First-principles data

With DFT (r2SCAN), we obtain for Bi1 Cu1 Se2 in #166 a mean atomic volume of 22.4 Å³/atom.
Calculations on La2NiSnO6 in Fm-3m (at 10 GPa) with DFT-PBE yield a mean atomic volume of 12.2 Å³/atom.